{"formula": "W2GaC", "sg": "R3m", "case": "under biaxial strain of -1.2% in the (0001) plane", "xc": "HSE06", "softest optical mode frequency at q = 0 (negative if unstable) [cm⁻¹]": 99.64}
{"formula": "BeHg2Zn2Te5", "sg": "R3m", "xc": "PBEsol", "θD^el [K]": 186.7}
{"formula": "Nb4ZrS9Te", "sg": "P3m1", "xc": "r2SCAN+D3(BJ)", "V/N [Å3/atom]": 20.7}
{"formula": "MgCd2ZnTe4", "sg": "R3m", "xc": "HSE03", "V/N [Å3/atom]": 33.5}